| Crystal | Symmetry | Case | Functional | Remark | Result |
|---|---|---|---|---|---|
| pseudomorphic palladium on hafnium (0001) | - | 3 ML thick | r2SCAN+rVV10 | the slab's magnetism may be an artefact | electronic work function (EWF) 4.87 eV; d_min between first-ML atoms and substrate Hf 2.69 Å; absolute Hirshfeld spin moment per atom of the top layer 0.39 μ_B; d-band center of the top layer relative to the Fermi level -1.57 eV |
| molybdenum disilicide | I4/mmm | freestanding 1.13-nm-thick (110)-oriented thin film, 5 layers of atoms, upper face decorated with ordered oxygen adatoms at an areal density of 5.6 nm⁻² | RPBE on rescaled r2SCAN geometries | this method missed its lab check on elements' work functions | WF (avg. of top and bottom faces) 4.27 eV |
| TaSi2 | P6222 | free-standing 0.44 nm thick (0001) film, 2 atomic layers | RPBE on rescaled r2SCAN geometries | this method missed its lab check on elements' work functions | workfunction ϕ 4.29 eV |
| scandium trialuminide | Pm-3m | freestanding 0.72-nm-thick (110)-oriented thin film, ordered array of 4.2 hydrogen adatoms per nm² on the upper face of 5 atomic layers ending in aluminum on both sides | r²SCAN | this method missed its lab check on elements' work functions | WF (avg. of top and bottom faces) 4.11 eV |
| NH3-covered Cu(111) | - | supercell area of 0.9 nm² | rev-vdW-DF2 | - | work function Φ at 1.1 nm⁻² 4.05 eV; mean atoms-in-molecules (Bader) net charge per adsorbate at 1.1 per square nanometre 0.11 e; work function Φ at 2.2 nm⁻² 3.35 eV; mean atoms-in-molecules (Bader) net charge per adsorbate at 2.2 per square nanometre 0.07 e; work function Φ at 3.3 nm⁻² 2.92 eV; mean atoms-in-molecules (Bader) net charge per adsorbate at 3.3 per square nanometre 0.04 e |
| iron film strained to the in-plane lattice constant of fcc Co(111) | - | 3 ML thick | r2SCAN+rVV10 | - | electronic work function (EWF) 5.32 eV; d_min between first-ML atoms and substrate Co 2.50 Å; mean Bader charge per first-layer atom 0.06 e; absolute Hirshfeld spin moment per atom of the top layer 2.81 μ_B; d-band center of the top layer relative to the Fermi level -1.05 eV |
| gold | Fm-3m | free-standing [110] nanowire (d = 1.33 nm), periodic cell containing 23 atoms | RPBE on rescaled r2SCAN geometries | this method missed its lab check on elements' work functions | workfunction ϕ 4.98 eV |
| CH2CHCH2/CoSi2(110), Co/Si-terminated surface | - | supercell area of 1.21 nm² | rev-vdW-DF2 | lies above a mixture of thinner and denser layers in rev-vdW-DF2 | work function Φ at 4.1 nm⁻² 3.75 eV; mean atoms-in-molecules (Bader) net charge per adsorbate at 4.1 per square nanometre -0.82 e; work function Φ at 5.8 nm⁻² 4.03 eV; mean atoms-in-molecules (Bader) net charge per adsorbate at 5.8 per square nanometre -0.74 e |